DFT results

Task: estimate the ωB97M-V/C-PCM//B3LYP-D4 result for rupture of the B-N bond of the B(NH2)(OH)-NHB(NH2)2 cluster model of BN by water, aqueous (associative pathway in pure water, 3 extra explicit H2O) (remark: this method missed its lab check).
Answer: Gibbs energy of the fourth intermediate relative to the separated reactants (adduct, 25 °C) 37.6 kJ/mol, Gibbs energy of the fifth transition state relative to the separated reactants (B-N breaks, 25 °C) 51.4 kJ/mol and Gibbs energy of the product complex relative to the separated reactants (25 °C) -2.2 kJ/mol

Task: estimate the PBE0-D3(BJ)/SMD//B3LYP-D4 result for the breaking of the Si-N bond by OH⁻(aq) in SiN_x modeled as the cluster Si(NH2)(OH)2-NH2 (3 added explicit waters, c(etchant) = 1 mol/L, along the associative path) (remark: this method missed its lab check).
Answer: Gibbs energy of the fourth intermediate relative to the separated reactants (adduct, 25 °C) 5.5 kJ/mol and Gibbs energy of the fourth transition state relative to the separated reactants (Si-N breaks, 25 °C) 8.4 kJ/mol

Task: estimate the PBE0-D3(BJ)/SMD//B3LYP-D4 result for the cleavage of the Si–N bond of the silicon nitride cluster model SiF3-N(SiH3)2 by HF in aqueous solution (6 added explicit waters, c(etchant) = 1 mol/L, along the associative path) (remark: this method missed its lab check).
Answer: Gibbs energy of the fourth intermediate relative to the separated reactants (adduct, 25 °C) -13.6 kJ/mol, Gibbs energy of the fifth transition state relative to the separated reactants (Si-N breaks, 25 °C) -0.7 kJ/mol and Gibbs energy of the product complex relative to the separated reactants (25 °C) -24.5 kJ/mol

Task: estimate the ωB97M-V/SMD//B3LYP-D4 result for aqueous-phase scission of the silicon–oxygen bond in SiF3-OSiH3 (a molecular model for SiO2) by H3PO4 (1 additional explicit water molecule(s), etchant 1 mol/L, associative pathway) (remark: this method missed its lab check).
Answer: Gibbs energy of the fourth intermediate relative to the separated reactants (adduct, 25 °C) 42.2 kJ/mol, Gibbs energy of the fifth transition state relative to the separated reactants (Si-O breaks, 25 °C) 54.4 kJ/mol and Gibbs energy of the product complex relative to the separated reactants (25 °C) 39.2 kJ/mol